First-principles data

Within r2SCAN+U, K4UTa3O12 (Im-3m, #229) is found to have a largest on-site spin moment (sphere-integrated) of 0.88 μB. Within DFT (r2SCAN), V5Cr4 (I4/mmm) is found to have a largest on-site spin moment (sphere-integrated) of 1.26 μB. Within r2SCAN+U, FeVO4·H2O (P-1) is found to have a largest on-site spin moment (sphere-integrated) of 3.98 μB. stannite-type Ag2FeSnS4 was studied in DFT (r2SCAN), where its largest on-site spin moment (sphere-integrated) equals 3.27 μB. Within r2SCAN+U+rVV10, CsRbCoCl4 (P2_1/m, #11) is found to have a largest on-site spin moment (sphere-integrated) of 2.56 μB. orthorhombic copper germanate (Pmma, #51) was studied in r2SCAN+U+rVV10, where its largest on-site spin moment (sphere-integrated) equals 0.73 μB and its stabilization energy of the best altermagnetic state over the best competing magnetic state equals -12 meV per magnetic atom. Within r2SCAN+rVV10, CaIrCl6 (C2/m, #12) is found to have a largest on-site spin moment (sphere-integrated) of 0.51 μB. Ba2CrTiSe6 (P-3m1, #164) was studied in r2SCAN+rVV10, where its largest on-site spin moment (sphere-integrated) equals 2.72 μB.